C_i at the asymmetric 86° GB (8 -9 1 5)/(4 -3 -1 -15), hcp Ru, site ranked 8 of 84 from the most stable by a learned potential, 0.97 solute atoms per nm² by RPBE (remark: not checked against measurements) → segregation energy relative to the most stable bulk Ru site (negative = bound) -0.97 eV
amorphous In-Ga-Zn oxide (In:Ga:Zn = 10:1:1), In atom (bonded to 5 O at 2.06 to 2.21 Å) (the highest in coupling of 3 such), defect-free, quenched sample 1 by LAK on r2SCAN geometries (remark: such values missed their lab check, which had only other elements; a learned potential made the glass; the sign means little, as η is near 1) → ¹¹⁵In nuclear quadrupole coupling constant (C_Q) 256 MHz
gas-phase dissociative ionization e⁻ + InF3(OMe2) → InF2(OMe2) + F⁺ + 2 e⁻ by PBE0-D3(BJ)//ωB97X-D3(BJ) (remark: not checked against measurements) → thermochemical threshold at 0 K 21.98 eV
AlN (wurtzite), In content 8.33% of cation sites, (0001) film at 0% biaxial strain, one quasi-random Al44In4N48 cell by LDA (remark: not checked against measurements) → open-circuit LA velocity along c, v_L^D 10.14 km s⁻¹